Calculated properties

Formula, System, Theory, d_min(F_ads-Rh_surf) [angstrom]
Rh(111) with adsorbed F₂ and no other surface species or termination layer, "coverage 1.01 per nm², reacted: split into 2 × F (on Rh), 1 F-F bond opened", rev-vdW-DF2, 2.22